Computed values

At the DFT-r2SCAN level, ZnReCl6 (Fm-3m) shows a volume of 27.8 Å³/atom.